DFT results

* Y₂Re₄SiGeC₂ (space group #38), -1.2% biaxial strain parallel to (001): DFT (PBEsol) elastic strain energy 5.146 meV atom⁻¹, average of the two in-plane principal stresses (tension taken as positive) -4.026 GPa
* Pb₃Si₅ (space group #25), +0.5% [100] uniaxial strain: r2SCAN meta-GGA distance from silicon to the furthest atom in its first coordination sphere 2.665 Å, mean strain normal to the load axis -0.145 %
* Ge2SiN4 (space group R3m), -1.5% biaxial strain in the (0001) plane: PET-OMat-S (machine-learned potential) cell volume per atom 9.3 Å3/atom
* TiFe₃O₆ (space group #146): DFT (PBE) lattice constant a 5.047 Å, c-axis length 14.01 Å, theoretical density 5.020 g/cm^3, average nearest-neighbor distance 1.927 Å